{"compound": "Ga vacancy near the interface of Al2O3 on GaN(0001)", "system": "4.2 Å into the GaN from interface 2 (N-face (000-1) GaN against Al2O3), site bonded to 4 N", "method": "hybrid DFT (HSE06)", "remark": "one site in one model; the defect moves or rebonds away from this site; includes a wider rearrangement of the stack; not converged with the cell's size; an unsure charge correction; this method missed its lab check; includes rebonding", "vertical CTL from q = +4 to q = +3 with respect to the GaN VBM [eV]": 1.49, "ionic relaxation energy in charge state +3 after a vertical transition from charge state +4 [eV]": 1.24, "vertical CTL from q = +3 to q = +4 with respect to the GaN VBM [eV]": -0.56, "ionic relaxation energy in charge state +4 after a vertical transition from charge state +3 [eV]": 0.81, "total mass-weighted displacement, +4/+3 [amu^½ Å]": 7.1}
{"compound": "an O vacancy near the interface of SiO2 on the polar faces of GaN", "system": "1.8 Å into the amorphous SiO2 from interface 2, the N face, (000-1), of GaN against SiO2, at a site bonded to 1 Ga + 1 Si", "method": "hybrid DFT (HSE06)", "remark": "one site in one model; a metastable level; the defect moves or rebonds away from this site; not converged with the cell's size; this method missed its lab check; includes rebonding", "vertical CTL from q = +1 to q = 0 with respect to the GaN VBM [eV]": 3.72, "ionic relaxation energy in charge state 0 after a vertical transition from charge state +1 [eV]": 2.39, "vertical CTL from q = 0 to q = +1 with respect to the GaN VBM [eV]": -0.11, "ionic relaxation energy in charge state +1 after a vertical transition from charge state 0 [eV]": 1.44, "total mass-weighted displacement, +1/0 [amu^½ Å]": 13.5}
{"compound": "N vacancy in the interfacial region of pseudomorphic Al0.25Ga0.75N on GaN(0001)", "system": "interface 2: N-polar GaN(000-1) against Al0.25Ga0.75N, site 6.2 Å into GaN with 4 Ga neighbours", "method": "hybrid DFT (HSE06)", "remark": "one site in one model; this method missed its lab check", "vertical CTL from q = 0 to q = -1 with respect to the GaN VBM [eV]": 3.82, "ionic relaxation energy in charge state -1 after a vertical transition from charge state 0 [eV]": 0.65, "vertical CTL from q = -1 to q = 0 with respect to the GaN VBM [eV]": 2.40, "ionic relaxation energy in charge state 0 after a vertical transition from charge state -1 [eV]": 0.77, "total mass-weighted displacement, 0/-1 [amu^½ Å]": 3.0}
{"compound": "N vacancy near the Si3N4/polar-GaN interfaces", "system": "interface 2: N-polar GaN(000-1) against Si3N4, site 6.0 Å into GaN with 4 Ga neighbours", "method": "hybrid DFT (HSE06)", "remark": "one site in one model; this method missed its lab check", "vertical CTL from q = +1 to q = 0 with respect to the GaN VBM [eV]": 3.69, "ionic relaxation energy in charge state 0 after a vertical transition from charge state +1 [eV]": 0.61, "vertical CTL from q = 0 to q = +1 with respect to the GaN VBM [eV]": 2.25, "ionic relaxation energy in charge state +1 after a vertical transition from charge state 0 [eV]": 0.83, "total mass-weighted displacement, +1/0 [amu^½ Å]": 3.3}
{"compound": "near-interface Ga dangling bond with three N back-bonds at HfO2/GaN(0001)", "system": "0.7 Å from the HfO2/Ga-face GaN(0001) interface (interface 1), on the GaN side", "method": "hybrid DFT (HSE06)", "remark": "one site in one model; one charge is only metastable; this method failed its lab check on Si and SiC", "vertical CTL from q = 0 to q = -1 with respect to the GaN VBM [eV]": 4.04, "ionic relaxation energy in charge state -1 after a vertical transition from charge state 0 [eV]": 0.75, "vertical CTL from q = -1 to q = 0 with respect to the GaN VBM [eV]": 2.12, "ionic relaxation energy in charge state 0 after a vertical transition from charge state -1 [eV]": 1.17, "total mass-weighted displacement, 0/-1 [amu^½ Å]": 3.9}